First-principles data

According to GFN1-xTB (tight binding), Al8P7As (space group R3m) has a volume of 21.5 Å3/atom.
At the BLYP level, ordered InP0.2Sb0.8 (space group R3m) (-1.5% equibiaxial strain in (0001)) shows a volume of 36.3 Å3/atom.
According to MS1, ordered ZnGeP0.5As1.5 (space group C2) has a volume of 22.0 Å3/atom.
At the PBEsol level, ZrPd3Au2 (space group Cmmm) shows a volume of 16.1 Å3/atom.
According to PBEsol, CaSF6 (space group C2) (remark: doubtful) has a volume of 14.2 Å3/atom.
At the PBEsol level, PdSe5 (space group P2/m) shows a volume of 20.9 Å3/atom.
At the PET-OMAD-S (machine-learned potential) level, CdPbBi2 (space group I-42d) shows a volume of 39.0 Å3/atom.
At the LDA level, W3Fe5 (space group P4/mmm) (at 3 GPa) shows a volume of 12.1 Å3/atom.